Simulation summary

## orthorhombic Cu₂Ni in Immm, (001) facet, 11.2 Å film
PBEsol results
surface energy per unit area: 2.00 J/m^2

## α-quartz SiO2 in P3221, (0001) surface, 5.5 Å film
r2SCAN results
ionization energy: 8.63 eV
measured: SiO2 (amorphous): ionisation energy = 9.4 eV

## orthorhombic Nb₂TaHfN₄ in Pmm2, neutral niobium-on-hafnium antisite defect, 32-atom cell, from the pure elements
PET-OMat-S (machine-learned potential) results
formation enthalpy: 1.39 eV

## trigonal TiSiC₂ in P3m1, neutral carbon vacancy (site 3 of 6), 36-atom cell, from the pure elements
PBEsol results
formation enthalpy: 2.78 eV

## D019 Ti3In in P63/mmc
PBEsol results
remark: doubtful: the average over energy may be far from the value at the Fermi level itself, and can even change the other way
average DOS within approximately ±0.4 eV of the Fermi level: 1.198 states/eV per atom

## tetragonal Au₃Pt₅ in I4/mmm
PET-OMAD-S (machine-learned potential) results
v_t (polycrystal): 1.375 km/s
θ_D from the mean sound velocity: 185.6 K

## rutile TiO2 in P42/mnm, (001) surface, 5.9 Å film
PBEsol results
remark: doubtful: it includes the strain energy of another functional's geometry
surface energy per unit area: 1.13 J/m^2
measured: TiO2 (rutile, P42/mnm): mean surface energy = 2.2 J/m² (anhydrous surface)

## trigonal CoFeMn in P3m1
MEAM (force field) results
bulk modulus K: 175 GPa